At the HSE06@PBE level, GaBAsP (space group R3m) (+0.75% uniaxial strain along [1-100]) shows a calculated bandgap energy of 1.3 eV.

At the SevenNet-0 (machine-learned potential) level, Nb2O6Sn (space group P-3m1, No. 164) shows a ΔE_f of -2.1 eV per atom.

At the PBE level, HfLi2O4V (space group P4/mmm, No. 123) (remark: doubtful: it includes the strain energy of another functional's geometry) shows a ΔE_f of -2.4 eV per atom.

At the PBE level, C2HfW (space group P4/mmm, No. 123) (cell parameters taken from HfNbC2) shows a mean nearest-neighbour distance of 2.273 Å and an average distance from the W site to its 6 nearest neighbors of 2.281 Å.